the gas-phase ion-pair formation e⁻ + Ga(SMe)3 → Ga(SMe)2⁺ + SMe⁻ + e⁻ was studied in CCSD(T)//ωB97X-D3(BJ) (remark: not checked against measurements), where its thermochemical threshold at 0 K equals 8.35 eV.